Relaxed structures from a DFT study of Cu on In's site at the P core of the perfect 60° dislocation in InP (F-43m)

They can include metastable forms and reference structures, such as a clean host or a free molecule. Learned potentials proposed many of the starting structures, and made any amorphous part.

The defect in the dipole's cell (CuIn287P288, charge +1, net moment 1 μB), relaxed in r2SCAN:
576
Lattice="19.6787 -20.5315 -0.9592 23.5939 20.5315 0.4259 0 0 16.707" pbc="T T T"
P 23.931 -3.85 -0.065
In 19.055 -2.985 -0.073
In 26.343 -2.992 -0.058
P 16.716 -3.895 0.015
P 21.716 -7.261 0.111
P 29.094 -7.186 0.134
In 24.12 -6.411 0.084
P 31.579 -3.568 0.089
P 21.52 -17.538 0.201
In 23.972 -16.653 0.2
P 24.14 -14.089 0.216
In 26.582 -13.249 0.233
P 19.384 -10.692 0.245
P 26.646 -10.666 0.188
In 21.781 -9.822 0.189
In 29.08 -9.797 0.218
In 16.911 -6.438 0.19
In 31.523 -6.223 0.189
Cu 12.123 -3.597 0.232
In 16.814 -16.697 0.259
P 16.959 -14.145 0.323
In 19.349 -13.249 0.25
In 14.639 -9.889 0.381
P 14.573 -7.37 0.394
In 34.211 -2.896 0.403
P 12.253 -10.728 0.529
In 9.87 -6.495 0.637
P 42.152 -0.474 0.576
In 37.48 0.428 0.608
P 35.007 -0.42 0.687
P 7.465 -7.291 0.75
P 10.023 -3.974 0.813
P 38.007 2.948 0.76
In 5.397 -2.939 0.904
In 33.451 4.056 0.932
In 35.862 7.289 0.88
P 33.445 6.561 0.993
P 6.162 -0.452 1.085
In 8.708 0.416 1.148
In 1.327 0.461 1.104
P 31.092 3.176 1.061
In 31.049 10.713 1.095
P 9.242 2.935 1.188
In 28.674 7.363 1.167
P 28.648 9.892 1.197
In 11.806 3.679 1.336
P 11.78 6.294 1.27
P 26.324 6.426 1.298
In 14.204 7.226 1.327
P 14.216 9.835 1.257
P 21.493 9.806 1.337
In 16.656 10.675 1.323
In 23.892 10.686 1.3
P 23.966 13.244 1.336
P 16.736 13.257 1.322
In 26.361 14.148 1.285
In 26.452 3.88 1.353
P 19.115 6.38 1.382
In 21.522 7.244 1.366
In 19.184 14.089 1.36
P 19.415 16.651 1.427
P 26.579 16.701 1.376
In 21.875 17.538 1.43
P 14.812 -0.544 1.483
P 16.846 2.949 1.457
P 24.11 2.958 1.468
In 19.262 3.814 1.476
In 17.202 0.393 1.611
P 22.16 -0.466 1.729
P 29.317 -0.424 1.715
In 24.525 0.426 1.713
P 20.276 -3.856 2.033
In 15.352 -3.05 1.989
In 22.659 -2.993 1.998
In 31.422 0.851 2.016
P 27.679 -3.805 2.066
In 30.121 -2.897 2.115
P 25.377 -7.246 2.185
In 20.492 -6.408 2.192
In 27.799 -6.382 2.206
P 17.944 -17.584 2.337
In 20.359 -16.665 2.294
P 20.529 -14.108 2.333
In 22.942 -13.235 2.306
P 22.996 -10.67 2.279
P 30.282 -10.713 2.321
In 18.195 -9.832 2.338
In 25.416 -9.819 2.27
P 18.117 -7.285 2.279
P 32.737 -7.159 2.301
P 13.045 -3.998 2.266
In 15.813 -13.26 2.423
In 35.212 -6.39 2.448
P 15.822 -10.725 2.458
In 13.357 -6.497 2.468
P 35.402 -3.813 2.498
In 11.046 -9.909 2.62
In 37.922 -2.999 2.56
P 11.005 -7.402 2.695
P 38.576 -0.493 2.689
In 41.03 0.419 2.671
In 34.049 0.674 2.814
In 6.303 -6.445 2.854
In 8.815 -3.171 2.9
In 36.952 3.911 2.861
P 6.414 -3.907 2.974
P 34.559 3.155 2.999
P 37.017 6.436 2.954
In 32.261 7.368 3.095
P 2.511 -0.435 3.161
In 4.997 0.448 3.18
P 5.496 2.988 3.233
In 29.917 4.042 3.161
P 29.871 6.551 3.242
P 32.22 9.88 3.168
P 9.573 -0.726 3.275
In 7.996 3.8 3.283
P 8.111 6.383 3.281
In 27.457 10.722 3.296
In 13.012 10.751 3.332
P 13.144 2.859 3.428
P 27.645 3.006 3.447
P 15.459 6.378 3.432
In 10.568 7.205 3.35
In 25.118 7.275 3.389
P 17.871 9.811 3.416
P 25.079 9.825 3.38
In 20.293 10.664 3.426
P 20.377 13.229 3.444
P 27.499 13.262 3.359
In 22.796 14.108 3.432
In 13.585 0.285 3.542
In 15.563 3.796 3.52
In 22.893 3.833 3.543
P 22.738 6.388 3.456
In 17.885 7.237 3.462
P 23.037 16.664 3.505
In 25.461 17.586 3.476
P 20.51 2.959 3.583
P 18.497 -0.46 3.745
P 25.755 -0.474 3.836
In 20.886 0.412 3.768
In 28.074 0.495 3.765
P 16.618 -3.884 4.124
P 23.929 -3.849 4.109
In 18.98 -2.986 4.063
In 26.341 -2.992 4.118
P 21.715 -7.259 4.287
P 29.095 -7.189 4.312
In 16.893 -6.42 4.349
In 24.119 -6.409 4.26
P 31.579 -3.57 4.265
P 21.529 -17.542 4.372
In 16.813 -16.698 4.433
In 23.983 -16.669 4.366
P 24.145 -14.101 4.39
In 26.588 -13.262 4.407
In 19.348 -13.248 4.425
P 19.386 -10.692 4.421
P 26.649 -10.676 4.365
In 21.781 -9.819 4.364
In 29.081 -9.801 4.397
In 31.523 -6.225 4.366
P 11.455 -0.692 4.435
P 16.959 -14.147 4.498
In 14.623 -9.868 4.543
P 14.547 -7.338 4.541
In 12.073 -3.165 4.487
In 34.21 -2.897 4.579
P 12.241 -10.715 4.694
P 42.177 -0.476 4.742
In 9.826 -6.618 4.807
In 37.474 0.428 4.781
P 7.414 -7.337 4.931
P 35.002 -0.42 4.862
P 38.006 2.946 4.935
P 9.8 -4.125 4.981
In 5.389 -2.942 5.088
In 33.451 4.06 5.108
In 35.859 7.3 5.053
P 31.093 3.177 5.237
P 33.444 6.565 5.167
P 6.088 -0.457 5.298
In 8.612 0.396 5.345
In 1.365 0.452 5.256
In 28.662 7.345 5.344
In 31.02 10.678 5.273
P 9.231 2.908 5.378
P 11.781 6.268 5.446
P 14.216 9.831 5.434
P 28.623 9.869 5.374
In 11.804 3.631 5.489
In 26.445 3.87 5.529
P 26.312 6.415 5.474
In 14.197 7.22 5.504
In 21.528 7.249 5.543
P 21.496 9.809 5.513
In 16.655 10.674 5.499
In 23.895 10.687 5.475
P 23.966 13.244 5.511
P 16.737 13.256 5.499
In 19.186 14.089 5.536
In 26.36 14.146 5.461
P 16.86 2.961 5.635
P 24.102 2.953 5.644
P 19.122 6.39 5.56
P 19.421 16.651 5.601
P 26.573 16.696 5.554
In 21.884 17.538 5.601
P 14.932 -0.542 5.708
In 19.269 3.828 5.654
In 17.276 0.413 5.822
P 22.136 -0.466 5.896
P 29.32 -0.423 5.889
In 24.508 0.419 5.885
P 20.241 -3.852 6.173
P 27.679 -3.805 6.241
In 15.494 -3.023 6.245
In 22.632 -2.994 6.156
In 31.424 0.854 6.195
In 30.122 -2.897 6.291
In 25.415 -9.817 6.441
P 18.102 -7.276 6.438
P 25.377 -7.244 6.359
In 20.48 -6.402 6.36
In 27.799 -6.381 6.382
P 17.944 -17.586 6.509
In 20.359 -16.667 6.461
P 20.528 -14.109 6.505
In 22.941 -13.234 6.472
P 22.996 -10.67 6.452
P 30.283 -10.725 6.498
In 18.189 -9.827 6.507
P 32.736 -7.162 6.478
In 15.812 -13.257 6.592
P 15.815 -10.72 6.615
In 13.367 -6.515 6.647
In 35.211 -6.392 6.624
P 13.218 -3.996 6.594
P 35.401 -3.814 6.673
In 37.922 -3 6.732
In 11.052 -9.917 6.804
In 41.026 0.418 6.826
P 11.013 -7.407 6.879
P 38.573 -0.494 6.858
In 6.292 -6.45 7.039
In 34.052 0.674 6.992
In 36.953 3.912 7.035
In 8.779 -3.17 7.101
P 37.015 6.438 7.124
P 6.383 -3.912 7.171
P 34.56 3.156 7.173
In 29.917 4.041 7.338
In 32.262 7.366 7.272
P 32.222 9.878 7.343
P 2.48 -0.436 7.354
In 4.955 0.451 7.383
P 5.487 2.986 7.418
P 29.87 6.549 7.418
P 9.545 -0.73 7.5
In 7.992 3.788 7.461
P 8.111 6.373 7.463
In 10.572 7.188 7.522
In 13.01 10.746 7.508
In 27.451 10.718 7.476
P 27.489 13.256 7.54
P 13.143 2.846 7.598
P 27.645 3.004 7.623
P 15.457 6.373 7.607
P 22.737 6.389 7.635
In 17.882 7.235 7.639
In 25.117 7.273 7.567
P 17.869 9.809 7.593
P 25.073 9.823 7.558
In 20.292 10.662 7.602
P 20.376 13.227 7.621
In 22.794 14.105 7.608
In 13.571 0.273 7.679
In 15.561 3.789 7.693
In 22.895 3.835 7.722
P 23.032 16.661 7.683
In 25.456 17.581 7.656
P 20.513 2.963 7.762
In 28.072 0.493 7.937
P 18.528 -0.459 7.956
P 25.751 -0.475 8.005
In 20.906 0.421 7.962
P 23.918 -3.849 8.27
In 19.049 -2.982 8.263
In 26.333 -2.993 8.287
In 24.114 -6.409 8.431
P 16.706 -3.885 8.354
P 31.58 -3.57 8.442
P 21.517 -17.54 8.545
In 23.966 -16.649 8.535
P 26.646 -10.665 8.537
In 21.778 -9.82 8.535
P 21.709 -7.258 8.454
P 29.095 -7.189 8.488
In 16.912 -6.429 8.534
In 31.523 -6.225 8.542
In 16.814 -16.698 8.606
P 24.138 -14.086 8.562
In 19.348 -13.25 8.597
In 26.579 -13.247 8.572
P 19.381 -10.692 8.59
In 29.081 -9.801 8.57
P 11.447 -0.677 8.62
P 16.957 -14.146 8.669
In 14.636 -9.892 8.718
P 14.571 -7.366 8.705
In 12.075 -3.138 8.716
In 34.212 -2.896 8.755
P 12.249 -10.727 8.872
P 42.134 -0.477 8.915
In 9.83 -6.627 8.992
P 35.009 -0.42 9.038
In 37.483 0.428 8.957
P 7.417 -7.342 9.107
P 38.006 2.949 9.111
P 9.811 -4.133 9.156
In 35.861 7.288 9.23
In 5.368 -2.941 9.281
In 33.451 4.055 9.284
P 33.444 6.56 9.343
In 1.299 0.462 9.418
P 31.093 3.173 9.412
In 31.022 10.671 9.449
P 6.068 -0.456 9.497
In 28.664 7.344 9.521
In 8.612 0.384 9.578
P 9.221 2.897 9.57
P 11.779 6.249 9.625
P 14.213 9.825 9.611
P 28.624 9.868 9.551
In 26.354 14.14 9.642
In 11.796 3.605 9.659
In 26.449 3.872 9.706
P 19.115 6.382 9.737
P 26.314 6.416 9.651
In 14.193 7.212 9.678
In 21.522 7.244 9.72
P 21.49 9.805 9.69
In 16.652 10.67 9.675
In 23.889 10.684 9.653
P 23.96 13.24 9.691
P 16.733 13.252 9.675
In 19.181 14.086 9.712
P 26.559 16.691 9.74
P 16.849 2.948 9.813
P 24.107 2.955 9.821
In 19.262 3.818 9.833
P 19.413 16.648 9.778
In 21.872 17.533 9.776
P 14.88 -0.555 9.922
In 17.245 0.395 10.007
P 22.162 -0.467 10.076
P 29.317 -0.424 10.064
In 24.527 0.423 10.064
In 22.664 -2.995 10.342
P 20.282 -3.855 10.371
P 27.673 -3.805 10.413
In 15.524 -3.021 10.441
In 31.425 0.848 10.364
P 25.372 -7.242 10.533
In 20.493 -6.407 10.54
In 30.118 -2.898 10.465
In 20.357 -16.667 10.641
P 22.992 -10.667 10.628
In 25.411 -9.816 10.617
P 18.118 -7.288 10.619
In 27.796 -6.381 10.556
P 17.942 -17.584 10.688
P 20.526 -14.108 10.682
In 22.939 -13.232 10.653
P 30.281 -10.723 10.673
In 18.195 -9.837 10.685
P 32.736 -7.163 10.655
In 15.814 -13.263 10.77
P 15.82 -10.727 10.798
In 13.388 -6.572 10.809
In 35.21 -6.393 10.801
P 13.267 -4.053 10.75
P 35.4 -3.815 10.851
In 37.92 -3 10.912
In 11.056 -9.935 10.981
P 38.574 -0.494 11.04
In 41.026 0.42 11.019
P 11.021 -7.426 11.055
In 6.297 -6.459 11.216
In 34.052 0.673 11.167
In 36.952 3.911 11.214
P 6.396 -3.92 11.347
In 8.802 -3.21 11.295
P 37.015 6.437 11.306
P 34.559 3.155 11.352
In 32.262 7.358 11.449
P 2.398 -0.431 11.512
In 4.829 0.486 11.497
In 29.918 4.036 11.515
P 32.223 9.869 11.519
P 5.464 2.999 11.583
In 7.966 3.828 11.62
P 8.098 6.401 11.63
P 29.871 6.544 11.595
In 10.566 7.191 11.69
In 25.117 7.273 11.744
P 25.073 9.823 11.735
In 13.009 10.745 11.684
In 27.451 10.716 11.653
P 27.491 13.255 11.717
P 9.528 -0.76 11.801
P 13.123 2.843 11.802
P 27.646 3.003 11.8
P 15.45 6.368 11.785
P 22.737 6.39 11.811
In 17.878 7.231 11.815
P 17.865 9.805 11.77
In 20.288 10.659 11.78
P 20.369 13.224 11.799
In 22.786 14.102 11.786
In 25.435 17.576 11.835
P 20.515 2.963 11.938
In 15.562 3.787 11.875
In 22.897 3.836 11.898
P 23.016 16.658 11.862
In 13.684 0.322 11.985
P 18.55 -0.463 12.119
In 20.923 0.422 12.131
In 28.076 0.493 12.117
P 25.757 -0.475 12.188
In 19.068 -2.982 12.448
P 16.732 -3.9 12.532
P 23.93 -3.85 12.46
In 26.343 -2.993 12.469
P 21.714 -7.26 12.638
In 24.118 -6.41 12.612
P 31.577 -3.569 12.617
P 21.516 -17.537 12.728
In 23.967 -16.656 12.72
P 24.137 -14.09 12.743
P 26.643 -10.663 12.716
In 21.78 -9.82 12.716
In 29.078 -9.798 12.744
P 29.092 -7.187 12.662
In 16.919 -6.444 12.709
In 31.521 -6.224 12.718
In 16.814 -16.698 12.787
In 19.348 -13.25 12.777
In 26.577 -13.246 12.757
P 19.383 -10.693 12.772
P 11.515 -0.892 12.793
P 16.958 -14.146 12.85
In 14.638 -9.894 12.901
P 14.578 -7.37 12.893
In 12.154 -3.414 12.926
In 34.21 -2.896 12.931
P 12.248 -10.72 13.061
P 42.147 -0.476 13.106
In 37.479 0.427 13.136
In 9.838 -6.687 13.184
P 35.005 -0.42 13.215
P 7.415 -7.362 13.283
P 9.816 -4.194 13.34
P 38.006 2.947 13.289
In 35.861 7.295 13.412
In 5.374 -2.962 13.454
In 33.452 4.058 13.464
P 33.445 6.563 13.524
P 5.884 -0.428 13.606
In 1.321 0.464 13.63
P 31.094 3.177 13.593
In 31.019 10.655 13.625
In 8.289 0.463 13.654
P 9.163 2.907 13.715
In 28.662 7.337 13.697
P 28.62 9.861 13.728
In 11.756 3.62 13.848
P 11.764 6.256 13.8
P 26.312 6.413 13.828
P 14.21 9.822 13.788
In 23.892 10.685 13.83
In 26.352 14.142 13.816
In 26.447 3.869 13.883
P 19.119 6.388 13.913
In 14.187 7.208 13.857
In 21.525 7.247 13.897
P 21.492 9.807 13.867
In 16.65 10.667 13.853
P 23.959 13.241 13.867
P 16.732 13.25 13.853
In 19.18 14.085 13.891
P 26.558 16.693 13.915
P 16.858 2.953 13.991
P 24.105 2.952 13.998
In 19.269 3.827 14.008
P 19.411 16.648 13.957
In 21.869 17.536 13.96
P 14.975 -0.553 14.105
P 29.32 -0.423 14.245
In 17.314 0.41 14.177
In 24.523 0.421 14.243
P 22.156 -0.468 14.259
In 22.664 -2.994 14.526
In 31.424 0.854 14.55
P 20.281 -3.856 14.562
P 27.679 -3.804 14.595
In 15.519 -3.063 14.6
In 30.122 -2.896 14.644
P 25.376 -7.243 14.714
In 20.491 -6.409 14.722
In 27.799 -6.381 14.734
In 20.357 -16.665 14.825
In 22.94 -13.233 14.833
P 22.994 -10.668 14.808
P 30.28 -10.715 14.848
In 25.413 -9.816 14.798
P 18.115 -7.286 14.806
P 32.735 -7.16 14.831
P 17.942 -17.583 14.868
P 20.527 -14.107 14.862
In 18.195 -9.834 14.866
In 15.815 -13.26 14.951
P 15.82 -10.725 14.983
In 13.423 -6.535 15.009
In 35.21 -6.391 14.978
P 35.399 -3.814 15.028
P 13.28 -4.033 15.078
In 37.919 -2.999 15.09
P 11.431 -1.002 15.088
In 11.06 -9.908 15.173
P 38.572 -0.493 15.219
In 41.025 0.421 15.2
P 11.049 -7.4 15.26
In 34.053 0.674 15.346
In 6.29 -6.472 15.387
In 36.954 3.91 15.391
P 6.414 -3.939 15.519
In 8.823 -3.203 15.454
P 34.561 3.155 15.529
P 37.018 6.435 15.483
P 9.363 -0.693 15.629
In 32.265 7.369 15.63
P 2.453 -0.431 15.719
In 29.918 4.044 15.694
P 32.231 9.882 15.7
In 4.91 0.478 15.768
P 5.475 3.002 15.773
In 7.975 3.82 15.808
P 8.101 6.397 15.813
P 29.874 6.553 15.773
In 27.452 10.712 15.831
In 10.562 7.204 15.869
In 25.118 7.272 15.921
P 17.866 9.804 15.947
P 25.074 9.821 15.912
In 13.009 10.749 15.86
P 27.487 13.25 15.891
In 13.536 0.311 16.022
P 13.107 2.861 15.974
P 27.647 3.007 15.978
P 15.449 6.365 15.96
P 22.738 6.389 15.988
In 17.878 7.229 15.993
In 20.289 10.66 15.957
P 20.372 13.225 15.976
In 22.79 14.104 15.964
P 23.024 16.662 16.04
In 25.443 17.582 16.016
P 20.515 2.962 16.114
In 15.557 3.781 16.051
In 22.897 3.835 16.075
P 18.541 -0.465 16.311
In 20.917 0.421 16.318
In 28.076 0.496 16.294
P 25.757 -0.474 16.366
